First-principles data

PbTa5 (Cmmm) by PBEsol (remark: without LO-TO splitting) => highest zone-center phonon frequency 192 cm-1
TiLi2N2 (P-3m1) by r²SCAN+D3(BJ)-ATM (remark: doubtful) => static dielectric constant 127.4
Zn2MgS3 (R3m), cell parameters taken from CdZn2S3 by PBEsol => mean distance to the nearest neighbour 2.364 Å, mean distance from the Mg site to its 4 nearest neighbours 2.437 Å
zirconium diselenide (ZrSe2) (P63/mmc) by r²SCAN+D3(BJ) => volume 25.6 Å³/atom
MoHf2 (C2/m) by PBEsol (remark: doubtful: it relaxed to a cell whose proportions differ from the given one's by over 8%) => calculated band gap 0.00 eV
Ti4CoPd (Cmmm) by LAK (remark: doubtful: it includes the strain energy of another functional's geometry) => formation energy -0.19 eV/atom
TaNb2MoC4 (Pmmm) by r²SCAN-L => density of states within about 0.2 eV of the Fermi level 0.430 states/eV per atom
Al3B2P3N2 (R3m) by MACE-MPA-0 (machine-learned potential) => formation energy -0.26 eV/atom
RhCa2Si (Amm2) by OFR2 => formation energy -0.58 eV/atom
Zn2Mg3Te5 (I-4m2) by PET-MAD-S 1.6 (machine-learned potential) (remark: without LO-TO splitting) => highest zone-center phonon frequency 306 cm-1
RhIr (I41/amd) by LAK => density of states within about 0.2 eV of the Fermi level 1.069 states/eV per atom, mean Fermi velocity 5.128 10⁵ m/s
CrWSb4 (I422) by PBEsol => volume 20.1 Å³/atom